r²SCAN's bands fitted to HSE06's (with spin-orbit coupling) predicts that Ca3Hg3Sb4 (space group I-43d) (temperature: 300, bands: hse06, doping: 19) has a band gap E_g used in the calculation (HSE06 including spin–orbit interaction, overlap counted as negative) of 0.46 eV.
hybrid DFT (HSE06) gives BaLa2MnTeS4 (space group I4/mcm) a calculated E_gap of 1.67 eV.
r²SCAN+rVV10 gives Sr3Ca6Sn2GeS12 (space group P3m1) a G-modulus of 31 GPa.
DFT (r2SCAN) predicts that Al2SnO5 (space group Cm) (temperature: 300, grain: 20) has a r2SCAN Boltzmann-transport lattice thermal conductivity κ_l along the best-conducting direction at 300 K of 38.79 W/m·K, a lattice contribution to the thermal conductivity at 300 K (directional average, single isotope per element, r2SCAN + BTE) of 24.10 W/m·K, a four-phonon contribution to the total scattering rate of heat-carrying phonons at 300 K (BTE, r2SCAN) of 4.5 %, a phonon MFP at 50% of cumulative κ_L at 300 K from the Boltzmann transport equation with r2SCAN of 66.9 nm, a lattice thermal conductivity along the a axis at 300 K from the Boltzmann transport equation with r2SCAN of 14.60 W/m·K and a κ_L along b at 300 K (r2SCAN, phonon BTE) of 38.79 W/m·K.
DFT (r2SCAN) gives Gd2Ir3Zn (space group R-3m) a largest atom-resolved magnetic moment of 7.10 μ_B, a volume magnetization μ_0M of 1.55 T, a magnitude of the spin polarisation P at the Fermi energy of 2 % and a ferromagnetic stabilization energy relative to the lowest competing magnetic order of 8 meV per magnetic atom.
r²SCAN+rVV10 predicts that the (011) surface of K3AgAl4O8 (space group P212121) has a surface energy σ of 1.30 J m⁻².
r²SCAN+rVV10, for the best-conducting or the mean polarisation gives SnTaS2 (space group P63/mmc) (remark: above a zero of ε1 at 2.46 eV that is too damped to count) an energy ħω_pl of the lowest plasma resonance (highest-conductivity or mean polarisation) of 19.98 eV.
DFT (r2SCAN) predicts that Sc2Ti3B10 (space group P6/mmm) has a net spin moment of 0.00 μB/atom.
a fit to the RPA's screening (on r²SCAN's bands) predicts that Y4Al4O11 (space group P1) has a screening parameter μ of 1.44 Å⁻¹.
DFT (r2SCAN) gives a (111) slab of antifluorite Li2O an ionization potential (IP) of 4.11 eV.
a fit to the RPA's screening (on r²SCAN's bands) gives Cs2HgSnTe4 (space group I-42m) a screening parameter μ of 1.11 Å⁻¹.
r²SCAN+rVV10 predicts that SeO2 (space group Pna21) has a volumetric mass density of 4.26 g/cc, an E_hull (compound itself excluded from the hull) of 31 meV atom⁻¹ and a cohesive energy E_c of 3.52 eV per atom. In the lab, SeO2 (selenolite, tetragonal, P42/mbc) shows a density of 4.161 g/cm³ (299 K, X-ray diffraction).
r²SCAN+rVV10 predicts that RbCu3Se2 (space group C2/m) has an E_hull (compound itself excluded from the hull) of 30 meV atom⁻¹.
r²SCAN+rVV10 gives Cs2Pt3HfTe6 (space group R-3m) a net spin moment of 0.00 μB/atom.
r²SCAN+D4 predicts that W2SeS3 (space group P63/mmc) has a volumetric mass density of 7.95 g/cc and an E_hull (compound itself excluded from the hull) of 1 meV atom⁻¹.
Boltzmann equation in PET-MAD, on a structure that the potential relaxed and DFT didn't predicts that FeRuP8 (space group C2) (temperature: 300) has an off-diagonal share of the lattice thermal conductivity at 300 K in an MLIP-based BTE calculation of 0.26 %, a proportion of heat-carrying phonon scattering due to 4-phonon interactions at 300 K (Peierls-Boltzmann equation, machine-learning force field) of 2.4 %, a κ-weighted median phonon MFP (MLIP, BTE, 300 K) of 95.5 nm, a BTE-calculated a-axis lattice thermal conductivity κ_L at T = 300 K using a machine learning potential (MLP) of 36.22 W/m·K, a BTE-calculated LTC along the b axis at 300 K using a machine-learning force field (MLFF) of 29.80 W/m·K and a phonon thermal conductivity along the c axis at 300 K from the BTE with an ML potential of 26.36 W/m·K.